{"formula": "VNbO4", "sg": "#119", "case": "(100)-oriented surface, 3.9 Å film", "xc": "MACE-MPA-0 (machine-learned potential)", "surface energy per unit area [J/m^2]": 0.60}
{"formula": "ordered Hf0.5Zr0.5Se2", "sg": "#11", "case": "(010)-oriented surface, 4.0 Å film", "xc": "PET-MAD-S 1.6+D3(BJ) (machine-learned potential)", "surface energy per unit area [J/m^2]": 0.49}
{"formula": "ScInAlN3", "sg": "P3m1", "case": "(11-20) surface, 7.8 Å film", "xc": "PBEsol", "surface energy per unit area [J/m^2]": 2.30}
{"formula": "TaB", "sg": "Cmcm", "case": "(001) surface, 9.4 Å film", "xc": "r2SCAN", "remark": "doubtful: it includes the strain energy of another functional's geometry", "surface energy per unit area [J/m^2]": 3.56}
{"formula": "wurtzite AlN", "sg": "P63mc", "case": "(10-10) surface, 5.4 Å film", "xc": "PBE+D3", "remark": "doubtful: it includes the strain energy of another functional's geometry", "surface energy per unit area [J/m^2]": 2.30}
{"formula": "SnSiO4", "sg": "Cmmm", "case": "(010) surface, 9.7 Å film", "xc": "PET-OMAD-S (machine-learned potential)", "surface energy per unit area [J/m^2]": 1.35}
{"formula": "TiNbO4", "sg": "Cmmm", "case": "(010) surface, 13.5 Å film", "xc": "RPBE", "remark": "doubtful: it includes the strain energy of another functional's geometry", "surface energy per unit area [J/m^2]": 0.28}
{"formula": "TiTaCN", "sg": "#160", "case": "(11-20)-oriented surface, 6.1 Å film", "xc": "PBEsol", "surface energy per unit area [J/m^2]": 3.29}